First-principles data

the 180-degree domain wall lying in (010) in ferroelectric Pca21 HfO$_{2}$ (model with retained tetragonal pattern and half-cell polar-layer offset, +1% biaxial strain perpendicular to the polarization axis) was studied in HSE06 on r²SCAN+rVV10 geometries (remark: not checked against measurements), where its energy barrier for collective wall migration by one step (O remains in its cation tetrahedron) equals 0.1 mJ/m².